Simulation summary

compound	functional	remark	result
a single Au adatom on monolayer 1T-SnS2	transition-state theory on rev-vdW-DF2 with r2SCAN+rVV10's prefactor	the same calculation in r2SCAN+rVV10 missed its lab check on barriers	single-path hopping rate in the most favorable direction at 25 °C 310 s⁻¹; single-path hopping rate in the most favorable direction at 100 °C 36000 s⁻¹; single-path hopping rate in the most favorable direction at 250 °C 8.3e+06 s⁻¹; single-path hopping rate in the most favorable direction at 400 °C 1.7e+08 s⁻¹
Bi/W(100) (single adatom)	transition-state theory on r2SCAN+rVV10	this method missed its lab check on barriers; the slab's magnetism may be an artefact	single-path hopping rate in the most favorable direction at 25 °C 0.00016 s⁻¹; single-path hopping rate in the most favorable direction at 100 °C 0.29 s⁻¹; single-path hopping rate in the most favorable direction at 250 °C 1500 s⁻¹; single-path hopping rate in the most favorable direction at 400 °C 170000 s⁻¹
a single Mn adatom on Si(111), with one F on each top Si atom	transition-state theory on rev-vdW-DF2 with r2SCAN+rVV10's prefactor	the same calculation in r2SCAN+rVV10 missed its lab check on barriers; functionals disagree on its spin; an idealized termination	single-path hopping rate in the most favorable direction at 25 °C 3.4e+09 s⁻¹; single-path hopping rate in the most favorable direction at 100 °C 1.2e+10 s⁻¹; single-path hopping rate in the most favorable direction at 250 °C 5.4e+10 s⁻¹
single Cr adatom on clean GaN(10-10)	transition-state theory on rev-vdW-DF2 with r2SCAN+rVV10's prefactor	the same calculation in r2SCAN+rVV10 missed its lab check on barriers; the adatom is metastable, as it's lower once it enters or rearranges the surface; assumes that the spin changes freely along the path; the prefactor is assumed, and may be tenfold off	single-path hopping rate in the most favorable direction at 25 °C 2.4e+07 s⁻¹; single-path hopping rate in the most favorable direction at 100 °C 3.1e+08 s⁻¹; single-path hopping rate in the most favorable direction at 250 °C 5.8e+09 s⁻¹; single-path hopping rate in the most favorable direction at 400 °C 3e+10 s⁻¹
Al adatom (single) on Al(111), top layer Al_3W in composition	transition-state theory on r2SCAN+rVV10	not checked against measurements; the added element's arrangement is assumed	single-path hopping rate in the most favorable direction at 25 °C 14 s⁻¹; single-path hopping rate in the most favorable direction at 100 °C 2800 s⁻¹; single-path hopping rate in the most favorable direction at 250 °C 1.2e+06 s⁻¹; single-path hopping rate in the most favorable direction at 400 °C 3.3e+07 s⁻¹
a single Fe adatom on monolayer h-BN	transition-state theory on PBEsol with r2SCAN+rVV10's prefactor	the same calculation in r2SCAN+rVV10 missed its lab check on barriers; only a scale, as the barrier is under 3 kT	single-path hopping rate in the most favorable direction at 100 °C 1e+11 s⁻¹; single-path hopping rate in the most favorable direction at 250 °C 2.2e+11 s⁻¹; single-path hopping rate in the most favorable direction at 400 °C 3.5e+11 s⁻¹
Ti/Cu(100) (single adatom, 3% biaxial compression)	transition-state theory on RPBE with r2SCAN+rVV10's prefactor	not checked against measurements	single-path hopping rate in the most favorable direction at 25 °C 480000 s⁻¹; single-path hopping rate in the most favorable direction at 100 °C 1.1e+07 s⁻¹; single-path hopping rate in the most favorable direction at 250 °C 4.2e+08 s⁻¹; single-path hopping rate in the most favorable direction at 400 °C 3.1e+09 s⁻¹
a single Ta adatom on Mo(110) under 1.5% of biaxial compression	transition-state theory on r2SCAN+rVV10	not checked against measurements	single-path hopping rate in the most favorable direction at 25 °C 2000 s⁻¹; single-path hopping rate in the most favorable direction at 100 °C 120000 s⁻¹; single-path hopping rate in the most favorable direction at 250 °C 1.3e+07 s⁻¹; single-path hopping rate in the most favorable direction at 400 °C 1.7e+08 s⁻¹